Computed values

When an O atom (bonded to 2 In and 1 Zn; 3.59 Å from the defect) at interstitial H (charge -1; as a hydroxyl; nearest metals In at 2.4 Å, In at 2.5 Å, Zn at 2.6 Å, Zn at 2.8 Å and Ga at 3.1 Å) in amorphous InGaZnO4 of low density (5.24 g/cm³) is calculated with r2SCAN meta-GGA (remark: not checked against measurements; a learned potential made the glass; metals trap two of the electrons, and in HSE06 such forms are almost never as stable as charge +1; includes a lasting rearrangement of the glass; without the cell's charged background, about 0.2 eV higher per unit of positive charge; with the core hole its sign may differ), the O 1s XPS binding energy shift (initial-state approximation) referenced to the mean of all O sites in the defect-free film is -0.58 eV and the initial-state ΔBE(O 1s) vs. the same atom without the defect is -0.17 eV.
When an O atom (bonded to 2 Ga and 1 Zn; 3.85 Å from the defect) at an O vacancy (charge 0; the missing O was bonded to 1 Ga and 3 Zn; nearest metals Zn at 1.5 Å, Ga at 1.5 Å, Zn at 2.0 Å, Zn at 2.3 Å and Zn at 3.4 Å) in a-In–Ga–Zn–O with cation ratio In:Ga:Zn = 1:3:6 is calculated with r2SCAN meta-GGA (remark: not checked against measurements; a learned potential made the glass; with the core hole its sign may differ), the O 1s XPS binding energy shift (initial-state approximation) referenced to the mean of all O sites in the defect-free film is -0.31 eV and the initial-state ΔBE(O 1s) vs. the same atom without the defect is -0.04 eV.
When an O atom (bonded to 2 In and 2 Zn; 3.85 Å from the defect) at an O vacancy holding two H (charge 0; as two H on metals; the missing O was bonded to 1 In and 3 Zn; nearest metals Zn at 1.8 Å, In at 2.1 Å, Zn at 2.1 Å, Zn at 2.6 Å and Zn at 3.5 Å) in a-In–Ga–Zn–O with cation ratio In:Ga:Zn = 1:1:2 is calculated with r2SCAN meta-GGA (remark: not checked against measurements; a learned potential made the glass; with the core hole its sign may differ), the O 1s XPS binding energy shift (initial-state approximation) referenced to the mean of all O sites in the defect-free film is -0.20 eV and the initial-state ΔBE(O 1s) vs. the same atom without the defect is -0.02 eV.
When an O atom (bonded to 1 Ga and 2 Zn; 3.70 Å from the defect) at an O vacancy holding one H (charge -1; as H on metal; the missing O was bonded to 2 Ga and 1 Zn; nearest metals Zn at 1.6 Å, Ga at 1.8 Å, Zn at 3.0 Å, Ga at 3.2 Å and Zn at 3.3 Å) in amorphous Ga-Zn oxide (Ga:Zn = 1:2) is calculated with r2SCAN meta-GGA (remark: not checked against measurements; a learned potential made the glass; metals trap two of the electrons, and in HSE06 such forms are almost never as stable as charge +1; without the cell's charged background, about 0.2 eV higher per unit of positive charge; with the core hole its sign may differ), the O 1s XPS binding energy shift (initial-state approximation) referenced to the mean of all O sites in the defect-free film is -0.03 eV and the initial-state ΔBE(O 1s) vs. the same atom without the defect is -0.03 eV.
We ran r2SCAN meta-GGA on an O atom (bonded to 3 Ga; 3.08 Å from the defect) (the 2nd highest in shift of 3 such) at an O vacancy (charge 0; the missing O was bonded to 3 Ga; nearest metals Ga at 1.3 Å, Ga at 1.8 Å, Ga at 1.9 Å, Ga at 3.2 Å and Ga at 3.4 Å) in amorphous-phase Ga2O3 (remark: not checked against measurements; a learned potential made the glass; includes a lasting rearrangement of the glass; with the core hole its sign may differ) and found that its O 1s XPS binding energy shift (initial-state approximation) referenced to the mean of all O sites in the defect-free film is -0.24 eV and its initial-state ΔBE(O 1s) vs. the same atom without the defect is 0.41 eV.
When an O atom (bonded to 1 Ga and 2 Zn; 2.89 Å from the defect) at interstitial H (charge -1; as H on metal; nearest metals Ga at 1.6 Å, Zn at 2.4 Å, Ga at 3.0 Å, Ga at 3.2 Å and Zn at 3.3 Å) in a-GaZnO (Ga:Zn = 1:1) is calculated with r2SCAN meta-GGA (remark: not checked against measurements; a learned potential made the glass; usually not the lowest form at this charge; without the cell's charged background, about 0.2 eV higher per unit of positive charge; with the core hole its sign may differ), the O 1s XPS binding energy shift (initial-state approximation) referenced to the mean of all O sites in the defect-free film is -0.32 eV and the initial-state ΔBE(O 1s) vs. the same atom without the defect is 0.10 eV.
We ran r2SCAN meta-GGA on an O atom (bonded to 1 In and 2 Zn; to 1 In, 1 Ga and 2 Zn without the defect; 3.90 Å from the defect) at an O vacancy (charge +2; the missing O was bonded to 2 In and 1 Zn; nearest metals In at 2.1 Å, In at 2.4 Å, Zn at 2.7 Å, Ga at 3.1 Å and Zn at 3.4 Å) in a-In–Ga–Zn–O with cation ratio In:Ga:Zn = 2:1:2 (remark: not checked against measurements; a learned potential made the glass; without the cell's charged background, about 0.2 eV higher per unit of positive charge; with the core hole its sign may differ) and found that its O 1s XPS binding energy shift (initial-state approximation) referenced to the mean of all O sites in the defect-free film is -0.43 eV and its initial-state ΔBE(O 1s) vs. the same atom without the defect is -0.49 eV.
When an O atom (bonded to 2 Ga and 2 Zn; 3.46 Å from the defect) at an O vacancy holding two H (charge +2; as one H on metal and a hydroxyl; the missing O was bonded to 2 In and 1 Ga; nearest metals Ga at 1.9 Å, In at 2.1 Å, In at 2.2 Å, Ga at 3.2 Å and Ga at 3.2 Å) in a-In–Ga–Zn–O with cation ratio In:Ga:Zn = 1:3:2 is calculated with r2SCAN meta-GGA (remark: not checked against measurements; a learned potential made the glass; without the cell's charged background, about 0.2 eV higher per unit of positive charge; with the core hole its sign may differ), the O 1s XPS binding energy shift (initial-state approximation) referenced to the mean of all O sites in the defect-free film is 0.89 eV and the initial-state ΔBE(O 1s) vs. the same atom without the defect is 0.21 eV.
We ran r2SCAN meta-GGA on an O atom (bonded to 3 In and 1 Zn; 3.89 Å from the defect) at an O vacancy holding one H (charge +1; as H on metal; the missing O was bonded to 3 In and 1 Zn; nearest metals In at 2.1 Å, In at 2.3 Å, Zn at 2.4 Å, In at 2.7 Å and Zn at 3.1 Å) in a-In–Ga–Zn–O with cation ratio In:Ga:Zn = 4:2:3 (remark: not checked against measurements; a learned potential made the glass; without the cell's charged background, about 0.2 eV higher per unit of positive charge; with the core hole its sign may differ) and found that its O 1s XPS binding energy shift (initial-state approximation) referenced to the mean of all O sites in the defect-free film is 0.24 eV and its initial-state ΔBE(O 1s) vs. the same atom without the defect is 0.16 eV.
We ran r2SCAN meta-GGA on an O atom (bonded to 2 In and 1 Ga; to 3 In and 1 Ga without the defect; 3.88 Å from the defect) at an O vacancy (charge +2; the missing O was bonded to 2 In and 1 Ga; nearest metals In at 2.3 Å, Ga at 2.4 Å, In at 2.4 Å, In at 2.7 Å and Ga at 3.5 Å) in a-In–Ga–Zn–O with cation ratio In:Ga:Zn = 2:1:1 (remark: not checked against measurements; a learned potential made the glass; includes a lasting rearrangement of the glass; without the cell's charged background, about 0.2 eV higher per unit of positive charge; with the core hole its sign may differ) and found that its O 1s XPS binding energy shift (initial-state approximation) referenced to the mean of all O sites in the defect-free film is 0.04 eV and its initial-state ΔBE(O 1s) vs. the same atom without the defect is 0.24 eV.
When an O atom (bonded to 2 Ga and 1 Zn; 3.15 Å from the defect) at an O vacancy (charge +2; the missing O was bonded to 3 Ga; nearest metals Ga at 2.3 Å, Ga at 2.3 Å, Ga at 2.6 Å, Ga at 2.8 Å and Ga at 3.5 Å) in a-GaZnO (Ga:Zn = 5:1) is calculated with r2SCAN meta-GGA (remark: not checked against measurements; a learned potential made the glass; without the cell's charged background, about 0.2 eV higher per unit of positive charge; with the core hole its sign may differ), the O 1s XPS binding energy shift (initial-state approximation) referenced to the mean of all O sites in the defect-free film is -0.49 eV and the initial-state ΔBE(O 1s) vs. the same atom without the defect is -0.29 eV.
When an O atom (bonded to 2 In and 2 Zn; 3.27 Å from the defect) at an O vacancy holding two H (charge +2; as one H on metal and a hydroxyl; the missing O was bonded to 1 In and 2 Zn; nearest metals Zn at 1.9 Å, In at 2.2 Å, Zn at 2.4 Å, In at 3.1 Å and Zn at 3.6 Å) in a-In–Ga–Zn–O with cation ratio In:Ga:Zn = 2:1:3 is calculated with r2SCAN meta-GGA (remark: not checked against measurements; a learned potential made the glass; without the cell's charged background, about 0.2 eV higher per unit of positive charge; with the core hole its sign may differ), the O 1s XPS binding energy shift (initial-state approximation) referenced to the mean of all O sites in the defect-free film is 0.48 eV and the initial-state ΔBE(O 1s) vs. the same atom without the defect is 0.03 eV.